DFT results

Calculations on RuCoAl2 (space group I41/amd) with MACE-MPA-0 (machine-learned potential) yield a B_0 of 186 GPa.
With SevenNet-l3i5 (machine-learned potential), we obtain for Cu2ZnSiO4 (space group P-3m1) a B_0 of 151 GPa.